Simulation summary

crystal; space group; case; method; remark; result
clean TiO₂-terminated (001) surface of tetragonal SrTiO₃; -; "etch step *TiF2 + HF(g) → *TiF2-F + H (on 1 O) (HF splitting its H-F bond; once the site has reacted with 2 HF), periodic surface cell, 1.21 nm² in area"; RPBE//r²SCAN+rVV10; "not checked against measurements; the reference surface relaxed to a lower form"; adsorption energy of the reactant in the initial state, negative when bound -0.17 eV
gaseous SiMe2F; -; name: fluorodimethylsilicon; binary-encounter-Bethe (BEB) theory on Hartree-Fock orbitals with an ωB97M-V threshold; not checked against measurements; "Maxwellian EII rate coefficient at kT_e = 2 eV 3.7e-16 m³/s; Maxwellian EII rate coefficient at kT_e = 3 eV 2.2e-15 m³/s; Maxwellian EII rate coefficient at kT_e = 5 eV 1.3e-14 m³/s; Maxwellian EII rate coefficient at kT_e = 10 eV 6.4e-14 m³/s"
adsorbed CH₂C(CH)CH₂ on Al-terminated RuAl(100); -; -; rev-vdW-DF2; -; "shortest C–Al bond length between adsorbate and surface 2.07 Å; d_max(C-H) within the adsorbate 1.11 Å; largest C-C bond length inside the adsorbate 1.49 Å"
non-crystalline SiO₂ with 4.1 surface OH per nm²; -; "reaction O-SiHMe2* + H2O → O-SiMe2(OH)* + H2 (co-reactant's ligand exchange; following O-H* + SiH2Me2 → O-SiHMe2* + H2; the grafted Si is bonded to one O of the surface), slab model with a 1.45 nm² lateral cell"; rev-vdW-DF2//r²SCAN+rVV10; "r2SCAN+rVV10 missed its lab check on barriers; one patch of a glass that a learned potential made"; "ΔE‡ (from the adsorbed state) 1.27 eV; saddle-point energy relative to the separated reactants 0.79 eV; reverse barrier from the adsorbed products 2.08 eV"
fcc Ir(111) / 1 atomic plane of hcp Ti(0001) / fcc Ir(111) junction; -; layers given from bottom to top, coincidence supercell of 16:13:16 surface cells, strain ≤ 1.8%, close-packed directions rotated by 14° then 14° from one crystal to the next, leads in twin orientation; r²SCAN; "this method missed its lab check; an idealized interface; a layer is distorted or partly rebuilt"; interfacial adhesion energy between the Ti and the upper Ir 5.97 J/m2
cyclo[C(CH)CCCHCH]* → CHC(C)CHCHC* on Si-terminated NiSi₂(111); -; -; harmonic transition-state theory on RPBE//rev-vdW-DF2; "the surface itself rearranges; the saddle has no imaginary mode on a rigid slab"; log10(k_−1/s⁻¹), reverse step, T = 300 °C 3.4
OH on Si(111) whose top Si atoms each carry one Cl; -; non-dissociative adsorption, θ = 0.87 nm⁻²; HSE06-D3//r²SCAN+rVV10; not checked against measurements; E_slab+ads − E_slab − E_ads,free -1.75 eV
gas-phase reaction ZrCpCl3 → ZrCpCl2 + Cl; -; -; a collision-limit estimate on r²SCAN-D4//PBE0-D3(BJ); not checked against measurements; "log10 of the upper limit to the high-pressure-limit rate constant (s⁻¹) at 200 °C -32.9; log10 of the upper limit to the high-pressure-limit rate constant (s⁻¹) at 300 °C -24.1; log10 of the upper limit to the high-pressure-limit rate constant (s⁻¹) at 400 °C -17.9"
aminated monoclinic HfO₂(001), with 3.8 bridging NH₂ and 3.8 bridging OH per nm²; -; etch step *Hf + *NH2 + HCl(g) + H2O(g) → *Hf-Cl + H2O(g) + NH3(g) (HCl turning NH2 into NH3, with H2O as the proton's relay), periodic surface cell, 1.06 nm² in area; ωB97M-V//r²SCAN+rVV10; "not checked against measurements; the surface is metastable, as it has a lower form"; "co-adsorption energy of both molecules before reaction (negative if bound) -1.14 eV; ΔE_r from isolated reactants to desorbed products -0.18 eV; ΔE (separated reactants → separated products, best site) -0.57 eV; reaction energy before product desorption, relative to the separated reactants -1.82 eV"
zirconium diboride (ZrB₂); No. 191; glide by [0001] on the (112̄0) slip plane, interplanar spacing 1.58 Å at the slip plane; PBEsol on r²SCAN geometries; not checked against measurements; unstable stacking-fault energy, also relaxed sideways 3576 mJ/m²
aqueous conversion of [Cu(C2H3O2)(H2O)] (linear, singlet, ligand bound by 1 carboxyl O) to [Cu(C2H3O2)(H2O)2] (T-shaped, singlet, ligand bound by 1 carboxyl O); -; "balanced by liquid water; ligand, in any protonation state: acetate"; LC-ωPBE-D3(BJ)/SMD//B3LYP-D4 with no outer waters; not checked against measurements; standard Gibbs free energy change at 25 °C 8.1 kJ/mol
Cu* + AlH(CH₃)₂I* → CuH* + Al(CH₃)₂I* on Al-terminated θ-CuAl₂(001); -; -; harmonic transition-state theory on rev-vdW-DF2; "this method missed its lab check on barriers; the surface itself rearranges; only an estimate, as no saddle converged"; "lg(k_f/s⁻¹) at 200 °C, site-normalised, unit coverages 3.5; lg(k_f/s⁻¹) at 300 °C, site-normalised, unit coverages 4.9; lg(k_f/s⁻¹) at 400 °C, site-normalised, unit coverages 5.8"
adsorbed HfCl₃ on Hf/N-terminated HfN(100); -; -; rev-vdW-DF2; this method missed its lab check; "chemisorption or physisorption energy (negative if bound) -4.05 eV; formation energy (reference species: Hf(s), HCl(g), H₂(g)) -6.61 eV"
*CH₃C(CH)O → *CH₃C(C)O + *H over Ru(101̄5); -; -; optB88-vdW//rev-vdW-DF2; the same calculation in rev-vdW-DF2 missed its lab check; energy barrier for the surface reaction from the adsorbed initial state 0.14 eV
reaction AlCpCl2* → AlCpCl* + Cl* on Al/Ir-terminated IrAl(110); -; -; rev-vdW-DF2; "this method missed its lab check; the saddle has no imaginary mode on a rigid slab"; "energy barrier for the surface reaction from the adsorbed initial state 0.34 eV; saddle-point energy with respect to the gaseous reactant -2.79 eV"
adsorbed SiN on Rh(111); -; -; optB88-vdW//rev-vdW-DF2; the same calculation in rev-vdW-DF2 missed its lab check; formation energy referenced to gas-phase NH₃, SiH₄ and H₂ -0.53 eV
the gas-phase ion-pair formation e⁻ + AlCl2(SMe) → AlCl(SMe)⁺ + Cl⁻ + e⁻; -; -; B2GP-PLYP-D3(BJ)//ωB97X-D3(BJ); not checked against measurements; 0 K thermochemical limit for the reaction 8.64 eV
asymmetric 45.0° grain boundary (4 -4 1)/(-1 -14 10) (Σ99) in CsCl-type NiAl; -; -; r²SCAN; -; largest interstitial site radius, center to nearest nucleus 2.14 Å
SnO2 (P42/mnm) with Mo on 2.08% of the Sn sites (5.7×10²⁰ cm⁻³); -; periodic array of neutral dopants, at the undoped r2SCAN lattice, no spin-orbit coupling; r²SCAN; "not checked against measurements; dopant states pin the Fermi level, so the carrier count is an estimate"; "mean energy of the lowest majority-spin Mo d level in the conduction band (above the valence band edge) 2.16 eV; bottom of the lowest majority-spin Mo d level in the conduction band (above the valence band edge) 2.16 eV; top of the lowest majority-spin Mo d level in the conduction band (above the valence band edge) 2.17 eV; electron occupancy of the lowest spin-up (majority) Mo d level in the conduction band 92 %; share on Mo of the lowest majority-spin Mo d level in the conduction band 71 %"
gaseous CoMe(CO)2; -; name: dicarbonyl(methyl)cobalt; B2GP-PLYP-D3(BJ)//ωB97X-D3(BJ); the singlet is spin-contaminated, so the true gap may differ much; singlet–triplet electronic energy gap (E_S − E_T) 0.27 eV
H₃PO₄-mediated Si–O cleavage of SiF₃-OGe(OH)₃ in water (cluster model for the oxide of SiGe); -; extra explicit waters: 3, etchant: 1 M, mechanism: associative; PBE0-D3(BJ)/SMD//B3LYP-D4; "this method missed its lab check; in ωB97M-V/SMD it lies below a neighboring minimum, so is no barrier from that side"; "free energy of the Si–O bond-forming transition state TS1 relative to the isolated reactants at 25 °C 14.2 kJ/mol; ΔG(TS4) vs. separated reactants (H transfer, 25 °C) 29.0 kJ/mol"
HBr-treated amorphous InGaZnO₄ (bare before treatment, 12.0 HBr/nm² adsorbed); -; periodic surface cell, 1.16 nm² in area; r²SCAN+rVV10; "a rebuilt layer, which a real surface needn't reach; one patch of a glass that a learned potential made"; "initial-state mean Bader charge of the surface zinc atoms that go on to bond 1 added Br 1.28 e; average Bader charge on surface Zn atoms with 1 added Br, after surface modification 1.33 e; initial mean bond distance to back-bonded O neighbours, intact bonds, for surface Zn that takes up 1 added Br 1.866 Å; mean Zn–O back-bond length after modification, intact back bonds of surface Zn bonded to 1 added Br 2.107 Å"
initially adsorbate-free W(110) slab with F added at an areal density of 1.2 nm⁻²; -; recoil ejection of F from the surface, F knocked outward at 0° to the surface normal, no atom higher, 2 F-W bonds to the substrate, 0.85 nm² supercell at 0 K; r²SCAN+rVV10 on r²SCAN geometries; the same calculation in r2SCAN missed its lab check on differences between elements' cohesive energies; unrelaxed removal energy of neutral F (all atoms fixed) 5.18 eV
chlorine on Sc sites in the Al₃Sc(111) / N-terminated WC-type TaN(0001) coincidence interface; -; on the highest-compression Sc site, 1 solute per 0.87 nm², 1:4 surface-cell ratio, 0° in-plane rotation, TaN under -1.6% and -1.6% strain; r²SCAN; "not checked against measurements; an idealized interface, with no sites tried inside the TaN; the solute relaxes over 1 Å off that site"; E_seg relative to a substitutional site in bulk Al₃Sc (negative if bound) -0.14 eV
In-Ga-Zn oxide (amorphous, 1:1:2 metal atomic ratio); -; "O atom (bonded to 2 Ga and 2 Zn; to 2 Ga and 1 Zn without the defect; 3.51 Å from the defect) at an O vacancy (charge +2; the missing O was bonded to 1 In and 2 Ga; nearest metals In at 2.2 Å, Ga at 3.0 Å, Ga at 3.0 Å, Zn at 3.1 Å and Ga at 3.4 Å)"; r²SCAN; "such values missed their lab check; a learned potential made the glass"; "¹⁷O NMR quadrupolar coupling parameter C_Q -4.53 MHz; η_Q 0.60"
perovskite SrHfO3 with 1 Mg for Hf and 1 O vacancy in 8 formula units; -; lowest arrangement found, stress-free, space group P1, pseudocubic axes a ≤ b ≤ c, single domain at 0 K and fixed strain; GGA-PBEsol; not checked against measurements; "differential permittivity along b averaged over fields from −1 to +1 MV/cm 29.4; field-induced polarization at 1 MV/cm along the b axis, for the stiffer field polarity 2.51 μC/cm²; stored energy density at 1 MV/cm along the b axis for the stiffer field polarity 1.25 J/cm³; induced polarization ΔP at E = 1 MV/cm in the more polarizable sense of b 2.52 μC/cm²; dielectric energy density at 1 MV/cm applied in the more easily polarised sense of the b axis 1.26 J/cm³"
one Pb atom on a perfect GaS monolayer without a substrate; -; at the relaxed adatom position; r²SCAN+rVV10; -; "Q_B(Pb) 0.14 e; Pb magnetic moment (Hirshfeld) 1.57 μB; total magnetic moment 2 μB; distance of closest approach between Pb and S atoms 2.75 Å"
gas-phase dissociative ionization e⁻ + Fe(C4H6)(CO) → Fe(CO) + 1,3-C4H6⁺ + 2 e⁻; -; ligand: butadiene; r²SCAN-D4//ωB97X-D3(BJ); "not checked against measurements; a ground state's spin is unsure"; 0 K thermochemical limit for the reaction 11.24 eV
the reaction SiCl2F2* → SiClF2* + Cl* on Si-terminated NbSi2(10-12); -; -; harmonic transition-state theory on r²SCAN+rVV10//rev-vdW-DF2; the same calculation in rev-vdW-DF2 missed its lab check on barriers; "log₁₀ of the forward rate constant k_f (s⁻¹) at 200 °C 7.2; log₁₀ of the forward rate constant k_f (s⁻¹) at 300 °C 8.1; log₁₀ of the forward rate constant k_f (s⁻¹) at 400 °C 8.7; log10 of the reverse reaction rate per site in s⁻¹ at unit coverages and 300 °C -0.2; log10 of the probability of reaction per surface impingement from the gas at 300 °C -5.4"
S-phase MgCuAl₂; -; (110) single crystal, transport along [11̄0], fully diffuse surface scattering (p = 0); r²SCAN + a Boltzmann size-effect model; "not checked against measurements; its bulk resistivity comes from a calculation that missed its lab check"; "electrical resistivity as a 5 nm thin film at 295 K 24.7 μΩ cm; electrical resistivity as a 10 nm thin film at 295 K 16.7 μΩ cm; electrical resistivity as a 20 nm thin film at 295 K 12.4 μΩ cm"
the reaction HCOOH* + Br* → HCOO* + HBr* on Mo(110); -; -; optB88-vdW//rev-vdW-DF2; the same calculation in rev-vdW-DF2 missed its lab check; reaction barrier referenced to the separately adsorbed reactants 1.46 eV
gaseous VO(OiPr)3; -; name: triisopropoxooxovanadium; ωB97X-D3(BJ); -; ZPE correction 8.212 eV